Computed values

* Mg8Au2Ga [C2/m]: r2SCAN meta-GGA calculated fundamental gap including spin–orbit effects 0.00 eV
* Ce2UAs2N2 [C2/m]: r2SCAN meta-GGA minimum U–N interatomic distance 1.94 Å, minimum Ce–N interatomic distance 2.48 Å, minimum U–As interatomic distance 2.87 Å
* C11H9ClN4OS2 [P-1]: r²SCAN+rVV10 EFG Vzz (O) -13.5 ×10²¹ V/m², ηQ(O) 0.43, magnitude of the O quadrupole coupling constant 8.37 MHz, O NQR frequency ν_NQR (highest line) 2.43 MHz, EFG Vzz (Cl) 34.5 ×10²¹ V/m², ηQ(Cl) 0.14
* BaSr5Au4 [C2/m]: r2SCAN meta-GGA worst-axis resistivity scaling figure of merit ρ0 × λ 36.7 ×10⁻¹⁶ Ω m²